r2SCAN molecular dynamics run on bare (111) face of Pt, one impact of a neutral 6.8 eV Xe atom, incident at 45° from the normal, on a line that passes 1.71 Å from Pt at the top and 0.47 Å from Pt at the top, slab at 0 K (remark: one trajectory, not a mean) finished: kinetic energy of the atoms that stay (at the run's end, after 410 fs) = 0.90 eV, gain in potential energy (at the run's end, after 410 fs) = 0.92 eV, energy carried off by the damping that stands for the surrounding solid (at the run's end, after 410 fs) = 0.53 eV